DFT results

formula	symmetry	system	method	result
TiTaAl	P63/mmc	(10-10) surface, 11.8 Å film	DFT-PBEsol	surface energy 2.56 J/m2
C$_{2}$InSZr$_{4}$	P-6m2	-	DFT-r2SCAN	density of states within about 0.2 eV of the Fermi level 0.223 states/eV per atom
SrAgCu	I-4m2	(100) surface, 8.5 Å film	DFT-PBEsol	surface energy 0.84 J/m2
GeNi$_{5}$	Cmme	(110) face, film thickness 6.0 Å	DFT-PBEsol	surface energy 1.98 J/m2
AsCu$_{4}$LaP$_{2}$	P4/nmm	-	r2SCAN+SOC	density of states within about 0.4 eV of the Fermi level 0.169 states/eV per atom
OSbYZn	P4/nmm	neutral antimony interstitial ($\mathrm{Sb_{i}}$), simulation box of 32 atoms	DFT-r2SCAN	largest shift of a host atom 1.341 Å
Al$_{3}$N$_{2}$P	I-4m2	neutral aluminum vacancy (VAl) (next to 4 N), 54-atom cell, μ$_{i}$ = μ$_{i}$(pure element)	PET-OMAD-S (machine-learned potential)	formation energy 4.39 eV
CoSn4	Ccce	-	DFT-r2SCAN	volume 22.6 Å³/atom